DFT results

Within PBEsol, O3-NaRhO2 (ε_biax = +0.75% in the (0001) plane) is found to have a lattice strain Δd/d0 of the (0001) planes of -0.669 %.

Within r2SCAN+rVV10, BAs (space group P63/mmc, hexagonal) (ε_biax = +1% in the (0001) plane) is found to have a lattice strain Δd/d0 of the (0001) planes of 0.035 %.

Within PBE, Cu6In3Al2GaO12 (space group P-31m) (+1% biaxial strain in the (0001) plane) (remark: doubtful) is found to have a lattice strain Δd/d0 of the (0001) planes of -0.501 %.

Within r²SCAN, CaCu5 (space group P6/mmm, hexagonal) (ε_biax = +0.5% in the (0001) plane) is found to have a lattice strain Δd/d0 of the (0001) planes of -0.504 %.